DFT results

When the reaction RuCp2(g) + CH3CH2OH(g) → Ru(s) + 2 CpH(g) + CH3CHO(g) is calculated with CCSD(T) with measured sublimation enthalpies, the enthalpy of reaction at 298 K is 1.23 eV.